Simulation summary

## IrV8 [I4/mmm], (100) surface, film 17.8 angstroms in thickness
PET-OMAD-S (machine-learned potential) results
specific surface energy: 3.05 J/m^2